HSE06@PBE gives the (010) face of monoclinic NaMoO3F (No. 11) (7.4 Å thick layer) a calculated minimum direct band gap of 5.149 eV.
OFR2 gives the (100) face of tetragonal NaMg2AlS4 (No. 121) (12.0 Å thick layer) a calculated minimum direct band gap of 2.285 eV.